r2SCAN meta-GGA gives Cl substituting for Si at the coincidence interface of Pnma NiSi(010) with Ta-terminated WC-type TaN(0001) (one solute atom per 1.42 nm², matched at 5:19 surface cells, rotated by 7.4°, TaN strained by 3.5% and -3%) (remark: not checked against measurements; an idealized interface, with no sites tried inside the TaN; the host has moments that may be an artifact; the conductor would break within itself first) an E_seg,FS (substitutional site in bulk NiSi, solute on the NiSi fracture surface, negative if favourable) of -4.35 eV.